crystal	symmetry	method	remark	formation enthalpy [eV/atom]
TiCrCo2Sb2	R3m	r²SCAN	doubtful: it includes the strain energy of another functional's geometry	-0.31